Task: estimate the r2SCAN+rVV10 result for a neutral indium-site vacancy (7-fold site) in Co-In compound Co3In7 (Im-3m, no. 229) (In-rich limit, 40-atom supercell).
Answer: energy of formation 1.09 eV

Q: What does PBEsol give for a neutral tin-on-calcium antisite (next to 2 In, 3 Ir and 8 Sn) in Ca-Ir-In-Sn compound Ca2Ir2InSn3 (Cm, no. 8) (pure-element reservoirs, 32-atom supercell)?
A: The energy of formation is 1.62 eV.

Q: What does LDA give for neutral interstitial carbon in Re-Al compound Re4Al11 (P-1, no. 2) (Re-rich limit, 30-atom supercell) (remark: doubtful: it includes the strain energy of another functional's geometry)?
A: The energy of formation is 1.42 eV.

Task: estimate the MACE-MPA-0+D3(BJ) (machine-learned potential) result for a neutral aluminum-site vacancy in Cu2InAlS2Se2 (C2, no. 5) (pure-element reservoirs, 32-atom supercell).
Answer: energy of formation 3.10 eV